When chalcopyrite CuAlSe2 (I-42d) (+2.25% uniaxial strain along [110], other dimensions held) is calculated with DFT-r2SCAN, the elastic strain energy is 3.991 meV atom⁻¹ and the σ (uniaxial, tension positive) is 2.574 GPa.

We ran MEAM (force field) on V₅Pd (Cmmm) (-2.25% axial strain along [001] at fixed cross-section) (remark: doubtful: it relaxed to a cell whose proportions differ from the given one's by over 8%) and found that its elastic strain energy is 4.390 meV atom⁻¹ and its σ (uniaxial, tension positive) is -4.585 GPa.

When La3CuGe3 (Imm2) (-3% biaxial strain in the (001) plane, other dimensions held) is calculated with MACE-MPA-0 (machine-learned potential), the elastic strain energy is 20.53 meV atom⁻¹ and the half-trace of the in-plane stress tensor (compression negative) is -4.620 GPa.

When BaSnF₆ (R3̄m) (+1% strain applied along the [112̄0] axis) is calculated with DFT-PBEsol, the elastic strain energy is 0.276 meV atom⁻¹ and the σ (uniaxial, tension positive) is 0.584 GPa.